At the PBEsol level, FeRb2Br4 in I4/mmm, No. 139 (remark: not the ground state) shows a density of states N(E) averaged over approximately EF ± 0.2 eV of 0.785 states/eV per atom, an electron spin polarization in an energy window around EF of -99.30 %, an elastic stiffness c11 of 32.98 GPa, an elastic stiffness c12 of 11.43 GPa, an elastic stiffness c13 of 13.60 GPa and an elastic stiffness c33 of 35.76 GPa.
At the optB88-vdW level, Hf5C2Ge2Sn in R3m, No. 160 shows a density of states N(E) averaged over approximately EF ± 0.2 eV of 0.507 states/eV per atom.
According to PBEsol+DMFT, C15 V2Ta has a max. long-lived d moment (PM state) of 0.229 μB, a maximum instantaneous local moment of a d shell of 1.869 μB and an effective mass enhancement of 1.165.
According to PET-OMat-S+D3(BJ) (machine-learned potential), Ga3CuAs2Te2 in P-4m2, No. 115 (under biaxial strain of +1% in the (110) plane) (remark: without LO-TO splitting) has a maximum zone-center phonon frequency (no LO-TO splitting) of 254 cm^-1.
At the rev-vdW-DF2 level, AgYSe2 in P-421m, No. 113 shows a theoretical smallest direct gap of 0.927 eV.
At the PBEsol level, GdTeCl in P4/nmm, No. 129 shows a volume of 24.9 Å3/atom.
According to HSE03+SOC, Zr5HfC3N3 in P3m1, No. 156 (lattice fixed to that of HfNb5C3N3) has a density of states N(E) averaged over approximately EF ± 0.4 eV of 0.188 states/eV per atom.
According to GW (G₀W₀@r2SCAN), Sn2AgCuSc2S6 in Cm, No. 8 (uniaxial strain ∥ [100]: -1%) has a theoretical band gap of 1.47 eV.